crystal  case  theory  remark  result
vacuum-separated HfO2 (111) slab containing 5 cation layers and constructed from the monoclinic structure (space group P21/c)  surface excess of 1 O per 49 Å² on each side, as peroxo species  PBEsol on r2SCAN+rVV10 geometries  not checked against measurements  surface energy (mean of both faces, relative to the crystal and free O2 at 0 K) 1.47 J/m²; energy relative to the bulk monoclinic (P21/c) phase and free O2 at 0 K 446.0 meV per cation; energy change from the bare film (per O added as a peroxide, taking up O2, negative if favorable) 0.210 eV; magnitude of the difference between its faces' vacuum levels 0.00 eV
slab model of the orthorhombic Pca21 ZrO2 (101) surface (free-standing, 4 cation layers)  polarization along the c axis, (1×2) surface cell, 1 O²⁻ added to the positive side and 1 removed from the negative side per 74 Å²  HSE06 on r2SCAN+rVV10 geometries  not checked against measurements; it may have no barrier to the lower form; only metastable  surface energy (mean of both faces) 1.58 J/m²; energy relative to the bulk monoclinic (P21/c) phase 979.1 meV per cation; energy change from the bare film (per pair of charges put on the faces, negative if favorable) -0.314 eV; vacuum level at the polarization's positive face minus that at its negative face -0.05 eV; change in ionisation energy from the bare film (from the bulk band edge, mean of both faces) 0.54 eV
vacuum-separated Hf0.5Zr0.5O2 (011) slab containing 8 cation layers and constructed from the monoclinic structure (space group P21/c)  alternating planes of hafnium and zirconium, subjected to a biaxial strain of +1.5%, pristine surfaces  one-shot HSE06 on r2SCAN+rVV10 orbitals and geometries  not checked against measurements  surface energy (mean of both faces, relative to the equally strained crystal) 1.48 J/m²; energy relative to the bulk monoclinic (P21/c) phase without strain 457.1 meV per cation; energy of the equally strained crystal that it was cut from relative to the bulk monoclinic (P21/c) phase without strain 10.6 meV per cation